| Compound | Case | Theory | Remark | Result |
|---|---|---|---|---|
| amorphous InGaZnO4 | O atom (neighbours Ga at 1.91 Å (which has 5 O), Zn at 2.01 Å (5 O), In at 2.08 Å (4 O); 2.61 Å from the defect) at an O vacancy (charge 0; the missing O was bonded to 2 In, 1 Ga and 1 Zn; nearest metals In at 1.8 Å, Zn at 1.9 Å, Ga at 2.2 Å, In at 2.7 Å and Zn at 3.2 Å) | HSE06 ΔSCF on r2SCAN geometries | not checked against measurements; a learned potential made the glass | O 1s BE shift vs. mean O BE of the defect-free film -0.38 eV |
| third transition state in the aqueous cleavage of the Si-H bond of Si(OSiH3)3-H (a cluster model of silicon's native oxide) by HF2⁻ | 3 further explicit waters, etchant at 1 mol/L, associative path; at this point: Si-H breaks and H transfer | ωB97M-V/SMD//B3LYP-D4 | - | Si-H WBO (bond to leaving group) 0.32; IAO net charge q(Si) of the central atom 1.84 e; IAO charge q(H) of the leaving atom -0.24 e |
| cyclo[CH(O)CHCH2CH2CHCH] adsorbed on Ir(211) | - | rev-vdW-DF2 | this method missed its lab check | ΔE_form with H2O, CH4 and H2 gases as the energy reference 4.46 eV |
| reaction AlH(iPr-amd)* → Al(iPr-amd)* + H* on Cu(111) | iPr-amd: N,N'-diisopropylacetamidinate | rev-vdW-DF2 | this method missed its lab check | E_a from the adsorbed reactant 0.10 eV |